Computed values

Crystal	Symmetry	Method	Result
CaZr4S8	R-3m	r²SCAN	imaginary dielectric function ε2 (interband only) at 3 eV 5.4; imaginary dielectric function ε2 (interband only) at 5 eV 5.2
TlPbO(AsO4)	#15	r²SCAN+SOC	magnitude of the valence-band spin splitting 0.00 meV; valence-band spin-splitting constant 0.00 eV Å; SOC-induced conduction-band spin splitting 0.00 meV; CB spin-splitting coefficient α 0.00 eV Å